Calculated properties

## vanadium disulfide, 2D sheet, +1.5% uniaxial strain along the shortest lattice vector, other dimensions fixed
GGA-PBEsol results
work function φ: 6.00 eV

## MoSnSe4, sheet
r2SCAN meta-GGA results
work function φ: 5.37 eV

## vanadium diselenide, 2D sheet, keeping the MoSe₂ lattice
GGA-PBEsol results
work function φ: 5.47 eV

## SnSeTe, sheet
GGA-PBE results
remark: doubtful
work function φ: 5.28 eV

## indium antimonide, 2D sheet
GGA-PBE results
work function φ: 4.65 eV

## Ge₂P₂Te, 2D sheet, under an in-plane biaxial strain of +1.2%
GGA-PBEsol results
work function φ: 5.00 eV

## niobium diselenide, 2D sheet, under an in-plane biaxial strain of -0.5%
GGA-PBEsol results
work function φ: 5.56 eV

## SnHfS₄, 2D sheet, keeping the TiSnS₄ lattice
DFT-LDA results
work function φ: 6.33 eV

## CuSr₂O₂I₂, 2D sheet, under an in-plane biaxial strain of +1%
PBE+D3(BJ) results
work function φ: 5.97 eV

## CdWMoO6, sheet
GGA-PBEsol results
work function φ: 4.54 eV

## LuLaTe6, sheet
r2SCAN meta-GGA results
work function φ: 5.11 eV

## HfWS2Se2, sheet, on the lattice of HfZrS2Se2
WC results
work function φ: 5.22 eV